Calculations on GaHfSe (P4/nmm, no. 129) with PBEsol yield an elastic stiffness coefficient c33 of 204.7 GPa, an elastic stiffness coefficient c44 of 75.20 GPa, an orientationally averaged unscreened plasma frequency of 4.728 eV, a basal-plane Drude plasma energy ħω_p of 5.617 eV, a Drude plasma frequency for light polarized along c of 1.988 eV and a ⟨ρλ⟩ (orientational average) of 15.17 10⁻¹⁶ Ω m².

With PBEsol, we obtain for ScRuGa5 (P4/mmm) an elastic stiffness coefficient c33 of 166.7 GPa, an elastic stiffness coefficient c44 of 61.82 GPa, a Poisson's ratio (Voigt–Reuss–Hill average) of 0.296, a speed of sound (longitudinal, polycrystalline) of 4.915 km/s, a v_t (polycrystal) of 2.647 km/s and an elastic Debye temperature θ_D of 344.8 K.

With PBEsol, we obtain for Cu₄Li₂Pt (I4/mmm, no. 139) an elastic stiffness coefficient c33 of 149.1 GPa, an elastic stiffness coefficient c44 of 62.21 GPa, a Poisson's ratio (Voigt–Reuss–Hill average) of 0.332, a speed of sound (longitudinal, polycrystalline) of 4.419 km/s, a v_t (polycrystal) of 2.215 km/s and an elastic Debye temperature θ_D of 311.8 K.

Calculations on MoHfCN (P6̄, no. 174) with PBEsol yield an elastic stiffness coefficient c33 of 549.3 GPa, an elastic stiffness coefficient c44 of 117.8 GPa, a Poisson's ratio (Voigt–Reuss–Hill average) of 0.310, a speed of sound (longitudinal, polycrystalline) of 6.218 km/s, a v_t (polycrystal) of 3.262 km/s and an elastic Debye temperature θ_D of 478.3 K.

With PBEsol, we obtain for PtRhTa (P6₃/mmc, no. 194) an elastic stiffness coefficient c33 of 465.6 GPa, an elastic stiffness coefficient c44 of 48.64 GPa, an orientationally averaged unscreened plasma frequency of 3.002 eV, a basal-plane Drude plasma energy ħω_p of 2.962 eV, a Drude plasma frequency for light polarized along c of 3.081 eV and a ⟨ρλ⟩ (orientational average) of 26.32 10⁻¹⁶ Ω m².

With HISS+SOC, we obtain for Cr₃Ta₄ (P6/mmm, no. 191) an elastic stiffness coefficient c33 of 414.0 GPa, an elastic stiffness coefficient c44 of 49.40 GPa, a Poisson's ratio (Voigt–Reuss–Hill average) of 0.365, a speed of sound (longitudinal, polycrystalline) of 4.948 km/s, a v_t (polycrystal) of 2.281 km/s and an elastic Debye temperature θ_D of 309.1 K.

Calculations on CaSnSe2 (R-3m) with PBEsol yield an elastic stiffness coefficient c33 of 85.28 GPa, an elastic stiffness coefficient c44 of 44.41 GPa, a Poisson's ratio (Voigt–Reuss–Hill average) of 0.263, a speed of sound (longitudinal, polycrystalline) of 4.323 km/s, a v_t (polycrystal) of 2.451 km/s and an elastic Debye temperature θ_D of 272.9 K.

Calculations on Pt₂NaSe₃ (R3̄m, no. 166) with Hartree-Fock (remark: doubtful: it relaxed to a cell whose proportions differ from the given one's by over 8%) yield an elastic stiffness coefficient c33 of 29.88 GPa, an elastic stiffness coefficient c44 of 0.69 GPa, a Poisson's ratio (Voigt–Reuss–Hill average) of 0.346, a speed of sound (longitudinal, polycrystalline) of 2.572 km/s, a v_t (polycrystal) of 1.248 km/s and an elastic Debye temperature θ_D of 142.1 K.

With rVV10, we obtain for Hf₃S₃Se₂Te (P3m1, no. 156) an elastic stiffness coefficient c33 of 42.78 GPa, an elastic stiffness coefficient c44 of 10.28 GPa and a Poisson's ratio (Voigt–Reuss–Hill average) of 0.241.

With HSE06, we obtain for Au₄Pt₂Ba (I4/mmm, no. 139) an elastic stiffness coefficient c33 of 198.1 GPa, an elastic stiffness coefficient c44 of 29.05 GPa, a Poisson's ratio (Voigt–Reuss–Hill average) of 0.378, a speed of sound (longitudinal, polycrystalline) of 3.209 km/s, a v_t (polycrystal) of 1.423 km/s and an elastic Debye temperature θ_D of 176.6 K.

With HSE06, we obtain for GeSb₂Se₂Te₂ (R3̄m, no. 166) an elastic stiffness coefficient c33 of 66.72 GPa, an elastic stiffness coefficient c44 of 51.25 GPa, a Poisson's ratio (Voigt–Reuss–Hill average) of 0.217, a speed of sound (longitudinal, polycrystalline) of 3.857 km/s, a v_t (polycrystal) of 2.319 km/s and an elastic Debye temperature θ_D of 254.6 K.

With PBEsol, we obtain for RhMg (R-3m) an elastic stiffness coefficient c33 of 239.9 GPa, an elastic stiffness coefficient c44 of 57.67 GPa, a max. Γ phonon freq. (computed cell) of 312.6 cm⁻¹, a Poisson's ratio (Voigt–Reuss–Hill average) of 0.287, a speed of sound (longitudinal, polycrystalline) of 5.462 km/s and a v_t (polycrystal) of 2.985 km/s.

When ZnSe (F-43m) is measured, the longitudinal speed of sound is 4.27 km/s (298 K) and the transverse speed of sound is 2.46 km/s. When ZnSe (cubic, F-43m) is measured, the Debye temperature is 270 K (single crystal). When ZnSe (zinc blende, F-43m) is measured, the Poisson's ratio is 0.28. With LDA, we obtain for wurtzite zinc(II) selenide an elastic stiffness coefficient c33 of 135.9 GPa, an elastic stiffness coefficient c44 of 24.98 GPa, a Poisson's ratio (Voigt–Reuss–Hill average) of 0.315, a speed of sound (longitudinal, polycrystalline) of 4.494 km/s, a v_t (polycrystal) of 2.336 km/s and an elastic Debye temperature θ_D of 278.9 K.

Calculations on PtRh₂V₃ (P4/mmm, no. 123) with PBEsol yield an elastic stiffness coefficient c33 of 426.1 GPa, an elastic stiffness coefficient c44 of 147.3 GPa, an orientationally averaged unscreened plasma frequency of 6.260 eV, a basal-plane Drude plasma energy ħω_p of 6.480 eV, a ⟨ρλ⟩ (orientational average) of 5.815 10⁻¹⁶ Ω m² and a product of resistivity and electron mean free path in the ab plane of 5.229 10⁻¹⁶ Ω m².

Calculations on Ga₃La₂Mg (P4/mmm, no. 123) with r2SCAN yield an elastic stiffness coefficient c33 of 113.6 GPa, an elastic stiffness coefficient c44 of 40.75 GPa and a Poisson's ratio (Voigt–Reuss–Hill average) of 0.291.

With PBEsol, we obtain for TiNbCuAl5 (P4/mmm) an elastic stiffness coefficient c33 of 212.8 GPa, an elastic stiffness coefficient c44 of 77.97 GPa, a Poisson's ratio (Voigt–Reuss–Hill average) of 0.250, a speed of sound (longitudinal, polycrystalline) of 6.971 km/s, a v_t (polycrystal) of 4.023 km/s and an elastic Debye temperature θ_D of 535.4 K.

Calculations on Ga₂InN₂As (P3m1, no. 156) with PBEsol yield an elastic stiffness coefficient c33 of 219.6 GPa, an elastic stiffness coefficient c44 of 34.99 GPa, a Poisson's ratio (Voigt–Reuss–Hill average) of 0.327, an empirically predicted hardness H_V of 6.446 GPa, a speed of sound (longitudinal, polycrystalline) of 5.205 km/s and a v_t (polycrystal) of 2.641 km/s.

With HISS+SOC, we obtain for ordered K₂Te₀.₅Se₀.₅ (P4/mmm, no. 123) an elastic stiffness coefficient c33 of 27.98 GPa, an elastic stiffness coefficient c44 of 7.61 GPa, a Poisson's ratio (Voigt–Reuss–Hill average) of 0.278, a speed of sound (longitudinal, polycrystalline) of 3.311 km/s, a v_t (polycrystal) of 1.836 km/s and an elastic Debye temperature θ_D of 175.7 K.

Calculations on Ga₄InRhY (P4/mmm, no. 123) with PBEsol yield an elastic stiffness coefficient c33 of 171.4 GPa, an elastic stiffness coefficient c44 of 43.98 GPa, a Poisson's ratio (Voigt–Reuss–Hill average) of 0.284, a speed of sound (longitudinal, polycrystalline) of 4.607 km/s, a v_t (polycrystal) of 2.529 km/s and an elastic Debye temperature θ_D of 317.4 K.

With PBEsol, we obtain for ZnY₂Sb₄ (P4̄m2, no. 115) an elastic stiffness coefficient c33 of 74.87 GPa, an elastic stiffness coefficient c44 of 37.18 GPa, a Poisson's ratio (Voigt–Reuss–Hill average) of 0.269, a speed of sound (longitudinal, polycrystalline) of 4.113 km/s, a v_t (polycrystal) of 2.311 km/s and an elastic Debye temperature θ_D of 260.8 K.

Calculations on InCuMg₂S₄ (I4̄2m, no. 121) with PBEsol yield an elastic stiffness coefficient c33 of 82.55 GPa, an elastic stiffness coefficient c44 of 30.19 GPa, a Poisson's ratio (Voigt–Reuss–Hill average) of 0.354, a speed of sound (longitudinal, polycrystalline) of 5.254 km/s, a v_t (polycrystal) of 2.496 km/s and an elastic Debye temperature θ_D of 300.1 K.

Calculations on AlNb2W3 (P4/mmm) with HSE06 yield an elastic stiffness coefficient c33 of 436.6 GPa, an elastic stiffness coefficient c44 of 73.75 GPa, a Poisson's ratio (Voigt–Reuss–Hill average) of 0.326, a speed of sound (longitudinal, polycrystalline) of 5.253 km/s, a v_t (polycrystal) of 2.668 km/s and an elastic Debye temperature θ_D of 351.1 K.

Calculations on CdTlAs3O6 (R3) with PBEsol yield an elastic stiffness coefficient c33 of 42.76 GPa, an elastic stiffness coefficient c44 of 12.51 GPa, a Poisson's ratio (Voigt–Reuss–Hill average) of 0.315, a speed of sound (longitudinal, polycrystalline) of 2.809 km/s, a v_t (polycrystal) of 1.460 km/s and an elastic Debye temperature θ_D of 181.1 K.

Calculations on InV₃C₂ (P6₃/mmc, no. 194) with PBEsol yield an elastic stiffness coefficient c33 of 343.2 GPa, an elastic stiffness coefficient c44 of 131.4 GPa, a Poisson's ratio (Voigt–Reuss–Hill average) of 0.222, a speed of sound (longitudinal, polycrystalline) of 7.340 km/s, a v_t (polycrystal) of 4.386 km/s and an elastic Debye temperature θ_D of 639.8 K.

Calculations on BaMgCu (P4/nmm) with PBEsol yield an elastic stiffness coefficient c33 of 17.58 GPa, an elastic stiffness coefficient c44 of 12.39 GPa, an orientationally averaged unscreened plasma frequency of 4.204 eV, a basal-plane Drude plasma energy ħω_p of 4.627 eV, a Drude plasma frequency for light polarized along c of 3.194 eV and a ⟨ρλ⟩ (orientational average) of 14.42 10⁻¹⁶ Ω m².

Calculations on CsYCdCl6 (P312) with LDA yield an elastic stiffness coefficient c33 of 9.80 GPa, an elastic stiffness coefficient c44 of 8.07 GPa, a Poisson's ratio (Voigt–Reuss–Hill average) of 0.342, a speed of sound (longitudinal, polycrystalline) of 2.559 km/s, a v_t (polycrystal) of 1.256 km/s and an elastic Debye temperature θ_D of 132.2 K.

With PBEsol, we obtain for ZnSrSb (P6₃/mmc, no. 194) an elastic stiffness coefficient c33 of 59.10 GPa, an elastic stiffness coefficient c44 of 29.94 GPa, an orientationally averaged unscreened plasma frequency of 4.021 eV, a basal-plane Drude plasma energy ħω_p of 4.577 eV, a Drude plasma frequency for light polarized along c of 2.572 eV and a ⟨ρλ⟩ (orientational average) of 18.55 10⁻¹⁶ Ω m².

With N12, we obtain for SnHf₂Sb₃ (P4̄m2, no. 115) an elastic stiffness coefficient c33 of 216.8 GPa, an elastic stiffness coefficient c44 of 44.82 GPa, a Poisson's ratio (Voigt–Reuss–Hill average) of 0.277, a speed of sound (longitudinal, polycrystalline) of 4.099 km/s, a v_t (polycrystal) of 2.275 km/s and an elastic Debye temperature θ_D of 267.1 K.

With PBEsol, we obtain for YAu5 (P6/mmm) an elastic stiffness coefficient c33 of 221.2 GPa, an elastic stiffness coefficient c44 of 21.65 GPa, an orientationally averaged unscreened plasma frequency of 5.256 eV, a basal-plane Drude plasma energy ħω_p of 4.041 eV, a Drude plasma frequency for light polarized along c of 7.085 eV and a ⟨ρλ⟩ (orientational average) of 14.95 10⁻¹⁶ Ω m².

Calculations on Pd₃Si₂ (P3̄m1, no. 164) with PBEsol yield an elastic stiffness coefficient c33 of 205.8 GPa, an elastic stiffness coefficient c44 of 28.22 GPa, an orientationally averaged unscreened plasma frequency of 6.705 eV, a basal-plane Drude plasma energy ħω_p of 6.763 eV, a Drude plasma frequency for light polarized along c of 6.587 eV and a ⟨ρλ⟩ (orientational average) of 8.106 10⁻¹⁶ Ω m².

Calculations on BeCN₂ (I4̄m2, no. 119) with PBEsol yield an elastic stiffness coefficient c33 of 463.6 GPa, an elastic stiffness coefficient c44 of 7.79 GPa and a Poisson's ratio (Voigt–Reuss–Hill average) of 0.369.

Calculations on SnSiC (P3̄m1, no. 164) with PBEsol yield an elastic stiffness coefficient c33 of 229.1 GPa, an elastic stiffness coefficient c44 of 23.41 GPa, a Poisson's ratio (Voigt–Reuss–Hill average) of 0.295, a speed of sound (longitudinal, polycrystalline) of 5.642 km/s, a v_t (polycrystal) of 3.044 km/s and an elastic Debye temperature θ_D of 388.4 K.